Computed values

## S-doped Σ19 (116)[1-10] symmetric tilt grain boundary of bcc Mo, solute in interstitial positions, 1.63 per nm² of boundary area
r²SCAN results
shortest S-Mo distance: 2.40 Å
Bader charge of the S solute: -1.15 e
expansion normal to the boundary, relative to the clean one: 0.13 Å